Within r2SCAN+rVV10 shifted to the HSE06 gap, monoclinic NaAc2InTe4 in #10 is found to have a refractive index at long wavelengths of 2.75, an electronic permittivity of 7.57, a refractive index at 589 nm of 3.19, a birefringence at long wavelengths of 0.052, a birefringence at 589 nm of 0.060 and an onset of direct absorption at 1 per μm of 2.02 eV.

Within r2SCAN meta-GGA, RbH2BrF8 in C2/m is found to have an electron effective mass of 23.00 electron masses.

Tl3AgMn2Se6 in C2/m was studied in r2SCAN meta-GGA, where its sizes of spin moments (with spin-orbit coupling, Mn) equals 3.81 μB, its sizes of spin moments (with spin-orbit coupling, Se) equals 0.17 μB and its net spin moment (with spin-orbit coupling) equals 6.59 μB per formula unit.

Within r2SCAN+rVV10, tetragonal PtBi4 in #88 is found to have a states at the Fermi level per eV per atom of its element (Pt 5d) of 0.24, a states at the Fermi level per eV per atom of its element (Bi 6s) of 0.032 and a states at the Fermi level per eV per atom of its element (Bi 6p) of 0.45.